Calculated properties

Compound  Space group  Theory  Remark  Highest optical phonon frequency at Γ [cm-1]
AgScZr2  P4mm  DFT-PBEsol  without LO-TO splitting  204